First-principles data

compound	space group	system	method	volume [Å³/atom]
Zn₂AlBiO₆	R3, no. 146	-2% biaxial strain in the (11-20) plane	r2SCAN	10.6
NbTi₃Si₂Ge₂	Pmmm, no. 47	-	r2SCAN	15.6
ZnHfBi	P4/nmm, no. 129	-	r2SCAN+SOC	22.3
MgCd₂HgS₄	I4̄2m, no. 121	-0.5% biaxial strain in the (001) plane	PET-OMat-S (machine-learned potential)	25.4
Rb2TlPO4	Imm2	-	MACE-MPA-0 (machine-learned potential)	20.0
CsVF₃	Pm3̄m, no. 221	-	r2SCAN+D3(BJ)	15.3
CoPt₈	I4/mmm, no. 139	+1.5% biaxial strain in the (001) plane	MEAM (force field)	14.9
kesterite-type Li₂CuPS₄	-	-	r2SCAN	18.6